W2CoNi (C2/m) | MACE-MPA-0 (machine-learned potential) | average volume per atom 13.6 Å³/atom
(100) CaTiN2 surface (Pmmn), 3.6 Å film | DFT-LDA (remark: doubtful: it includes the strain energy of another functional's geometry) | γ_surf 1.28 J m-2
Mg3CdSn2O8 (C2/m), Si substituting for Sn, 1 in 4 | HISS | computed widest band gap in the vicinity of the Fermi level 4.136 eV | computed gap between the highest occupied and lowest unoccupied levels 4.136 eV
TaIrSi (Pnma), titanium substituting for tantalum (Ti_{Ta}), 1 in 8 | HSE06 hybrid DFT (remark: doubtful: it includes the strain energy of another functional's geometry) | energy of substitution -0.48 eV
Pt3ZnSb2 (Cmcm) | r2SCAN meta-GGA | θD from the mean sound velocity 229.6 K
In3Ga2As3Sb2 (Imm2) | PET-OMAD-S (machine-learned potential) | average volume per atom 28.3 Å³/atom
(001) YBiO4 surface (P2/c), 5.4 Å film | r2SCAN meta-GGA | γ_surf 1.09 J m-2
NdOBr (neodymium oxybromide) (P4/nmm) | HISS | net magnetization 1.00 Bohr magnetons per atom
CsRbBi2H2 (P1) | PBEsol+D3(BJ) (remark: doubtful: it includes the strain energy of another functional's geometry) | alloy formation enthalpy from the C2/m parent compounds CsBiH and RbBiH 5.613 meV atom⁻¹
(100) Sr2Pt4Si3 surface (I-4m2), 6.2 Å film | r2SCAN meta-GGA | electronic density of states near the Fermi level (within about 0.2 eV) 0.587 states/eV per atom
(100) VCr8 surface (I4/mmm), 4.2 Å film | r2SCAN meta-GGA (remark: doubtful) | net magnetization 1.72 Bohr magnetons per atom
Sr3Ca3As4P2 (P-62m), tin substituting for phosphorus (Sn_{P}), 1 in 6 | DSH (remark: doubtful) | computed widest band gap in the vicinity of the Fermi level 0.278 eV | computed gap between the highest occupied and lowest unoccupied levels 0.278 eV | net spin magnetic moment per cell 1 μB
MgCd4HgS6 (Cm) | DFT (PBEsol) | computed widest band gap in the vicinity of the Fermi level 1.048 eV | computed gap between the highest occupied and lowest unoccupied levels 1.048 eV
CaAgAsO4 (Cmcm), Si substituting for As, 1 in 4 | DFT (PBEsol) | computed widest band gap in the vicinity of the Fermi level 1.416 eV | computed gap between the highest occupied and lowest unoccupied levels 0.000 eV
ZrRhGa (P-62m) | r2SCAN+SOC | electronic density of states near the Fermi level (within about 0.2 eV) 0.566 states/eV per atom
Ca3LaPd4 (P4/mmm) | mTASK | electronic density of states near the Fermi level (within about 0.4 eV) 0.283 states/eV per atom
(010) La5CoAu2 surface (Pbam), 18.6 Å film | HSE06 hybrid DFT | electronic density of states near the Fermi level (within about 0.2 eV) 0.792 states/eV per atom
(100) ScGeTe surface (P4/nmm), 5.7 Å film | HSE06 hybrid DFT | work function Φ 4.42 eV
Ca2ZnGa3Al4 (P-4m2), neutral Ga vacancy (4-fold site), 30-atom cell, from the pure elements | DFT (PBEsol) | E_form 0.75 eV
KNaCdSnS4 (I-4), gallium substituting for cadmium (Ga_{Cd}), 1 in 4 | DFT-LDA (remark: doubtful: it includes the strain energy of another functional's geometry) | energy of substitution 0.79 eV
R-phase BFO, silicon substituting for iron (Si_{Fe}), 1 in 6 | vdW-DF-C09 (remark: doubtful: the moment doesn't fit the electron count, so bands are partly filled on this k-mesh) | net spin magnetic moment per cell 4.215 μB | maximum local spin moment 3.707 μB
Fe11Si5 (Pm-3m), Ga substituting for Fe (next to 8 Fe), 1 in 22 | r2SCAN meta-GGA | electronic density of states near the Fermi level (within about 0.4 eV) 0.622 states/eV per atom | spin polarisation in the vicinity of the Fermi level 20.57 % | net spin magnetic moment per cell 20.68 μB | maximum local spin moment 2.861 μB
Mg3Y3IrPt2 (P-62m), (10-10) surface, 12.6 Å film | HISS | electronic density of states near the Fermi level (within about 0.2 eV) 0.486 states/eV per atom
ZrAuCu, (100) film, about 8 Å thick, with Ti for the outermost Au | DFT (PBEsol) | avg. NN distance rNN 2.684 Å | height difference Δz between the highest and lowest atoms 6.794 Å | distance from a substituent to the closest unsubstituted atom of the slab 2.639 Å